With a fit to the RPA's screening (on r²SCAN's bands), we obtain for ordered Sn0.25Si0.75S2 (P1) an inverse range of the screening of 1.24 Å⁻¹. Calculations on CsBa2Br5 (I4/mcm) with a fit to the RPA's screening (on r²SCAN's bands) yield an inverse range of the screening of 1.21 Å⁻¹. Calculations on GaNbO4 (P-421m) with a fit to the RPA's screening (on r²SCAN's bands) yield an inverse range of the screening of 1.45 Å⁻¹. With a fit to the RPA's screening (on r²SCAN's bands), we obtain for Tl3SbS3 (R3m) an inverse range of the screening of 1.19 Å⁻¹. Calculations on K3As7 (P-1) with a fit to the RPA's screening (on r²SCAN's bands) yield an inverse range of the screening of 1.11 Å⁻¹. With a fit to the RPA's screening (on r²SCAN's bands), we obtain for orthorhombic CaSnO3 an inverse range of the screening of 1.44 Å⁻¹. Calculations on Rb2Se (P-62m) with a fit to the RPA's screening (on r²SCAN's bands) yield an inverse range of the screening of 1.13 Å⁻¹. With a fit to the RPA's screening (on r²SCAN's bands), we obtain for HfONH (Pnma) an inverse range of the screening of 1.49 Å⁻¹. Calculations on CuSbS2 (Pnma) with a fit to the RPA's screening (on r²SCAN's bands) yield an inverse range of the screening of 1.28 Å⁻¹. Calculations on NaCaY2F9 (P63) with a fit to the RPA's screening (on r²SCAN's bands) yield an inverse range of the screening of 1.48 Å⁻¹. With a fit to the RPA's screening (on r²SCAN's bands), we obtain for Li2TeI6 (P-31m) an inverse range of the screening of 1.12 Å⁻¹. Calculations on chalcopyrite ZnSnP2 (I-42d) with a fit to the RPA's screening (on r²SCAN's bands) yield an inverse range of the screening of 1.22 Å⁻¹. With a fit to the RPA's screening (on r²SCAN's bands), we obtain for LiBaCl3 (R-3c) an inverse range of the screening of 1.31 Å⁻¹. With a fit to the RPA's screening (on r²SCAN's bands), we obtain for InSBr (P21/m) an inverse range of the screening of 1.21 Å⁻¹. Calculations on InHfSe3 (P-3m1) with a fit to the RPA's screening (on r²SCAN's bands) yield an inverse range of the screening of 1.22 Å⁻¹. Calculations on Ba2LaBiO6 (Fm-3m) with a fit to the RPA's screening (on r²SCAN's bands) yield an inverse range of the screening of 1.35 Å⁻¹. Calculations on rhombohedral perovskite LaGaO3 with a fit to the RPA's screening (on r²SCAN's bands) yield an inverse range of the screening of 1.50 Å⁻¹. Calculations on CsRbAg2H4 (I-4) with a fit to the RPA's screening (on r²SCAN's bands) yield an inverse range of the screening of 1.20 Å⁻¹. Calculations on ordered Cs0.5Li0.5HgBr3 (C2/m) with a fit to the RPA's screening (on r²SCAN's bands) yield an inverse range of the screening of 1.20 Å⁻¹. With a fit to the RPA's screening (on r²SCAN's bands), we obtain for RbSrBi (P4/nmm) an inverse range of the screening of 1.01 Å⁻¹. With a fit to the RPA's screening (on r²SCAN's bands), we obtain for NaLiHgS2 (P3m1) an inverse range of the screening of 1.19 Å⁻¹. With a fit to the RPA's screening (on r²SCAN's bands), we obtain for Ba3GaGeH5 (R3m) an inverse range of the screening of 1.13 Å⁻¹. Calculations on Ca6Sn5Si7O30 (P-1) with a fit to the RPA's screening (on r²SCAN's bands) yield an inverse range of the screening of 1.42 Å⁻¹. With a fit to the RPA's screening (on r²SCAN's bands), we obtain for Ga2AlN3 (Cmc2_1) an inverse range of the screening of 1.41 Å⁻¹. Calculations on NaCl-type SrSe with a fit to the RPA's screening (on r²SCAN's bands) yield an inverse range of the screening of 1.20 Å⁻¹. With a fit to the RPA's screening (on r²SCAN's bands), we obtain for TlBi2O4Br (P4/mmm) an inverse range of the screening of 1.32 Å⁻¹. With a fit to the RPA's screening (on r²SCAN's bands), we obtain for Ba2Sr2Bi2O9 (P-3m1) an inverse range of the screening of 1.34 Å⁻¹. Calculations on KAlH4 (C2/c) with a fit to the RPA's screening (on r²SCAN's bands) yield an inverse range of the screening of 1.16 Å⁻¹. With a fit to the RPA's screening (on r²SCAN's bands), we obtain for Al3PSe3 (Cc) an inverse range of the screening of 1.19 Å⁻¹. With a fit to the RPA's screening (on r²SCAN's bands), we obtain for Mg3PoS2 (Cmc2_1) an inverse range of the screening of 1.14 Å⁻¹. Calculations on Ca3PBr3 (Pm-3m) with a fit to the RPA's screening (on r²SCAN's bands) yield an inverse range of the screening of 1.19 Å⁻¹. Calculations on BaZnS2 (P3_121) with a fit to the RPA's screening (on r²SCAN's bands) yield an inverse range of the screening of 1.23 Å⁻¹.